First-principles data

crystal  space group  system  method  remark  result  experiment
monoclinic Sn₃CGe₂  #8  -  PET-MAD-S 1.6 (machine-learned potential)  -  lowest optical phonon at the zone centre (negative if imaginary) 44.85 cm⁻¹  -
rhombohedral MgHgTe₂  #160  -  GGA-PBEsol  -  lowest optical phonon at the zone centre (negative if imaginary) 25.97 cm⁻¹  -
cubic rubidium magnesium fluoride  -  -  DFT-LDA  -  lowest optical phonon at the zone centre (negative if imaginary) 159.0 cm⁻¹; mean electronic relative permittivity 2.276; long-wavelength refractive index (mean over directions) 1.509; birefringence (extraordinary less ordinary index) 0.000  -
tetragonal Zn₂SeS  #115  -  CHGNet 0.3.0 (machine-learned potential)  -  lowest optical phonon at the zone centre (negative if imaginary) 94.45 cm⁻¹  -
trigonal Cd₃BeS₂Se₂  #156  -  MACE-MPA-0 (machine-learned potential)  -  lowest optical phonon at the zone centre (negative if imaginary) 32.08 cm⁻¹  -
trigonal HfTiS₄  #164  -  PET-OMat-S+D3(BJ) (machine-learned potential)  -  lowest optical phonon at the zone centre (negative if imaginary) 29.29 cm⁻¹  -
YSc3InN5  R3m  -  PET-OMat-S (machine-learned potential)  -  lowest optical phonon at the zone centre (negative if imaginary) 84.44 cm⁻¹  -
half-Heusler yttrium platinum antimonide  -  -  GGA-PBE  -  lowest optical phonon at the zone centre (negative if imaginary) 122.3 cm⁻¹  -
ilmenite-type zinc metatitanate  -  -  GGA-PBEsol  -  lowest optical phonon at the zone centre (negative if imaginary) 138.5 cm⁻¹; mean electronic relative permittivity 5.900; long-wavelength refractive index (mean over directions) 2.429; birefringence (extraordinary less ordinary index) -0.239  -
trigonal InGaNAs  #156  -  r²SCAN  -  lowest optical phonon at the zone centre (negative if imaginary) 50.08 cm⁻¹  -
wurtzite GaN  P63mc  -1.2% biaxial strain in the (11-20) plane  GGA-PBE  -  lowest optical phonon at the zone centre (negative if imaginary) 136.2 cm⁻¹; mean electronic relative permittivity 5.887; long-wavelength refractive index (mean over directions) 2.426  unstrained GaN (P63mc): electronic permittivity 5.35; unstrained GaN (hexagonal, P63mc): refractive index 2.33 (at 1240 nm, at 1 eV)
Fe5Co3Pd2  P4/mmm  -  PET-OMat-S (machine-learned potential)  -  lowest optical phonon at the zone centre (negative if imaginary) 62.09 cm⁻¹  -
tetragonal Ba₃Mg₂Bi₃  #115  -  PET-OMAD-S (machine-learned potential)  -  lowest optical phonon at the zone centre (negative if imaginary) -36.81 cm⁻¹  -
trigonal Te  P3121  +0.5% biaxial strain in the (0001) plane  PET-MAD-S 1.6 (machine-learned potential)  -  lowest optical phonon at the zone centre (negative if imaginary) 84.10 cm⁻¹  -
Pb5Ge3Si2  Cm  -  PET-MAD-S 1.6 (machine-learned potential)  -  lowest optical phonon at the zone centre (negative if imaginary) 34.04 cm⁻¹  -
CuPt-ordered InGaP₂  -  -  PET-OMat-S+D3(BJ) (machine-learned potential)  -  lowest optical phonon at the zone centre (negative if imaginary) 53.37 cm⁻¹  -
Mg2GeSiO6  R3  -  SevenNet-l3i5 (machine-learned potential)  -  lowest optical phonon at the zone centre (negative if imaginary) 235.9 cm⁻¹  -
trigonal Ti₃CN₂  #164  +1.5% isotropic strain within the (0001) plane  GFN1-xTB (tight binding)  -  lowest optical phonon at the zone centre (negative if imaginary) 117.3 cm⁻¹  -
trigonal niobium disulfide  #164  -  optB88-vdW  -  lowest optical phonon at the zone centre (negative if imaginary) 203.2 cm⁻¹  -
Pt2ZnSn  F-43m  at 4 GPa  GGA-PBEsol  -  lowest optical phonon at the zone centre (negative if imaginary) 101.9 cm⁻¹  -
hexagonal PrHg₂  #191  -  CHGNet 0.3.0 (machine-learned potential)  not the ground state  lowest optical phonon at the zone centre (negative if imaginary) 11.41 cm⁻¹  -
Sn2SSe  Pmn21  -  DFT-LDA  -  lowest optical phonon at the zone centre (negative if imaginary) 38.77 cm⁻¹  -
rhombohedral CsNaPb₂F₆  #146  -  SevenNet-0 (machine-learned potential)  -  lowest optical phonon at the zone centre (negative if imaginary) 44.55 cm⁻¹  -
hexagonal WSi2  P6222  +0.8% biaxial strain in the (0001) plane  GGA-PBE  -  lowest optical phonon at the zone centre (negative if imaginary) 146.0 cm⁻¹  -